MnReIr10 (space group No. 12) by optPBE-vdW => mean atomic volume 14.6 Å3/atom
In3GaP3As (space group Cm) by DSH => calculated Eg (direct) 1.204 eV
SrAg5In (space group No. 119) by SevenNet-l3i5 (machine-learned potential) => B0 60 GPa
Pb2In2STe4 (space group R3m) by TASK => density of states N(E) averaged over approximately EF ± 0.2 eV 0.194 states/eV per atom
PdNiF6 (space group No. 148), strained +0.75% in shear between [0001] and [11-20] by WC => calculated E_gap 0.68 eV
PbSnSeS (space group No. 25), biaxial ε∥ = +3%, (100) plane by SevenNet-l3i5 (machine-learned potential) => strain energy per atom 10.50 meV atom⁻¹, half-trace of the in-plane stress tensor (compression negative) 1.919 GPa
Ac2O3 (space group P-3m1), at 16 GPa by PBEsol (remark: without LO-TO splitting) => maximum zone-center phonon frequency (no LO-TO splitting) 450 cm-1
LiC2O2 (space group No. 12), biaxial ε∥ = -1%, (010) plane by PBEsol => mean atomic volume 10.9 Å3/atom